{"compound": "ordered Mg0.5Zn0.5Zr0.5Ti0.5N2", "space_group": "P2/m", "method": "DFT-PBEsol", "remark": "doubtful: the cell and its end members may not have kept one structure", "ΔE_mix vs. P2/m Mg2ZrTiN4 and P2/m Zn2ZrTiN4 [meV atom⁻¹]": -8.351}